1. hydroxylated monoclinic HfO2(001), with 7.6 bridging OH per nm², C atom (in C8H25N4Sn; bonded to 3 H and N; one of 8 alike) of reacted Sn(NMe2)4 (turned into C8H25N4Sn (with H from the slab, on Hf and O)), coverage 0.95 per nm²: HSE06 ΔSCF on r2SCAN+rVV10 geometries (remark: its lab check passed, but had no case like this; other products may be lower) C 1s binding energy (referenced to the vacuum level of the adsorbate-free surface, calibrated to one measured line) 290.99 eV
2. hydroxylated anatase TiO2(001) surface (4.7 terminal OH/nm²), C atom (in C11H19O2Ti; bonded to 3 H and O) of the adsorbed product of the step O-Ti(C5Me5)(OMe)2* + H2O → O-Ti(C5Me5)(OH)(OMe)* + MeOH (earlier: Ti(C5Me5)(OMe)3 binds at O-H and loses OMe as MeOH), coverage 0.78 per nm²: PBEsol ΔSCF on r2SCAN+rVV10 geometries (remark: its lab check passed, but had no case like this; the real surface's full reconstruction is left out; the product may have lower forms) C 1s binding energy (referenced to the vacuum level of the adsorbate-free surface, calibrated to one measured line) 291.66 eV